According to DFT (PBEsol), Ga5IrLa [P4/mmm, no. 123] has a ΔHf of -0.57 eV per atom.
At the SevenNet-l3i5 (machine-learned potential) level, NaAg3SnTe4 [P-43m] shows a ΔHf of -0.19 eV per atom.
According to DFT (r2SCAN), BaBiCuS3 [Cmcm, no. 63] has a ΔHf of -1.10 eV per atom.
According to DFT (PBEsol), LiNbS2 [P-6m2] has a ΔHf of -1.39 eV per atom.
At the DFT (r2SCAN) level, Ir3Si2 [P-3m1, no. 164] shows a ΔHf of -0.68 eV per atom.
At the DFT (PBEsol) level, Hg2Mg2S3Te [R3m, no. 160] shows a ΔHf of -0.61 eV per atom.
At the DFT (r2SCAN) level, titanium carbide [Cmmm, no. 65] shows a ΔHf of -0.23 eV per atom. Measurements on TiC (Fm-3m) find a formation enthalpy of -0.9567 eV/atom.
At the DFT-LDA level, AsBiS3Se2Sn2 [Cm, no. 8] shows a ΔHf of -0.34 eV per atom.